DFT results

Task: estimate the r2SCAN result for the (231) facet of tetragonal CrAu₄ (No. 87).
Answer: surface energy 1.13 J/m2